Simulation summary

orthorhombic RuNb3CN2 in Immm was studied in PBEsol, where its elastic Debye temperature equals 569.8 K.
rhombohedral CuAuBa2 in R3m was studied in optB88-vdW, where its elastic Debye temperature equals 119.4 K.
tetragonal Ni2Au in I4/mmm was studied in EAM (force field), where its elastic Debye temperature equals 202.7 K.
Within HSE06, VCrW in I4mm is found to have an elastic Debye temperature of 446.1 K.
Within PBEsol, tetragonal NbTa2 in I4/mmm is found to have an elastic Debye temperature of 269.3 K.
orthorhombic Cd4S3Te in Pmn2_1 was studied in Stillinger-Weber (force field), where its elastic Debye temperature equals 282.8 K.
tetragonal TaCaO3 in P4/mbm was studied in N12, where its elastic Debye temperature equals 479.6 K.
Within PET-OMat-S (machine-learned potential), ZrCu2Ni2Ga in Imm2 is found to have an elastic Debye temperature of 360.6 K.